Computed values

AuAg2Sn intermetallic in I-4m2, Cd-on-Au substitution, 1 in 8 by PBEsol (remark: doubtful) -> substitution energy E_sub 0.47 eV
Y4Ge2N in I4/mmm, Si-on-Ge substitution, 1 in 10 by PBEsol -> substitution energy E_sub 0.36 eV
ScInGaN3 in Cc, Ti substituting for Sc, 1 in 6 by HSE06 -> substitution energy E_sub 1.53 eV
Y3Cu8Ga in Cm, Sc substituting for Y (next to 12 Cu, 1 Ga and 3 Y), 1 in 9 by rev-vdW-DF2 (remark: doubtful: it includes the strain energy of another functional's geometry) -> substitution energy E_sub 0.03 eV
hP12-WB2 in P63/mmc, Ta-on-W substitution, 1 in 16 by PBEsol -> substitution energy E_sub -1.06 eV
Ca3Cu3Zn8 in C2/m, Mg substituting for Zn (5-fold site), 1 in 16 by PBEsol -> substitution energy E_sub 0.39 eV
ScZn2Ge in P4/mmm, Si substituting for Ge, 1 in 8 by HSE06 -> substitution energy E_sub 0.18 eV
indium gallium antimonide (In6GaSb7) in C2/m, Zn-on-In substitution (site 1 of 3), 1 in 18 by HSE06 (remark: doubtful: it includes the strain energy of another functional's geometry) -> substitution energy E_sub 0.34 eV
HfSeH2 in R3m, Sb-on-Se substitution, 1 in 16 by PET-OMat-S (machine-learned potential) -> substitution energy E_sub 2.31 eV
KHBr2 in I4/mcm, Cl-on-Br substitution, 1 in 16 by PBEsol -> substitution energy E_sub -0.35 eV
Ti8C3N4 in C2/m, B-on-C substitution (site 2 of 2), 1 in 6 by MACE-MPA-0 (machine-learned potential) -> substitution energy E_sub 0.95 eV
cadmium gallium oxide (CdGa2O4) in Ama2, N-on-O substitution (site 1 of 3), 1 in 24 by PBEsol -> substitution energy E_sub 4.74 eV